PBEsol run on orthorhombic Mo₂N₃ (Cmcm) finished: shear modulus = 105 GPa, Young's modulus = 279 GPa
HSE06 run on HP-Bi₂O₃ finished: calculated band gap = 2.7 eV [experiment: Bi2O3 (tetragonal): band gap = 2.78 eV]
r²SCAN run on Cs3Ta2As4O12Cl (P-3) finished: bulk modulus = 20 GPa
r2SCAN+rVV10 run on monoclinic Ag₂HgGeTe₂S₂ (C2) finished: net moment = 0.0 μB per atom
r2SCAN+rVV10 run on MgB2C2 (Cmce) finished: volume = 9 Å³ per atom
HSE06 run on monoclinic Li₄CdGe₂TeSe₆ (Cc) finished: calculated band gap = 2.8 eV
r2SCAN+rVV10 run on rhombohedral RbGdO₂ (R-3m) finished: shear modulus = 50 GPa, Young's modulus = 126 GPa
r2SCAN+rVV10 run on tetragonal ordered Hg₀.₅Cd₀.₅Te (I-42m) finished: net moment = 0.0 μB per atom
r2SCAN+rVV10 run on cubic Mg₂IrZn (Fm-3m) finished: shear modulus = 37 GPa, Young's modulus = 99 GPa
r²SCAN run on hexagonal TmNb₃MoS₈ (0001) (P6₃/mmc) finished: surface energy = 0.8 J/m²
r²SCAN run on rhombohedral ScGaO₃ (R3c) finished: density = 5.10 g/cm³, energy above competing phases = 57 meV/atom, cohesive energy = 5.99 eV/atom
HSE06+D3 run on rhombohedral ordered GaTe₀.₅Se₀.₅ (R3m) finished: net moment = 0.0 μB per atom
r²SCAN run on Ta3WSi2 (Fmm2) finished: shear modulus = 118 GPa, Young's modulus = 304 GPa
r²SCAN run on TaNb2Sn (P4/nmm) finished: shear modulus = 43 GPa, Young's modulus = 118 GPa
r²SCAN run on Heusler Co₂MnSi finished: surface energy of the lowest termination of the easiest face = 2.26 J/m², work function of the lowest termination of the easiest face = 4.73 eV, share of Si in the easiest face as seen from above = 49 %
PBEsol run on trigonal YGe₁₅Si₂ (P-3m1) finished: shear modulus = 43 GPa, Young's modulus = 107 GPa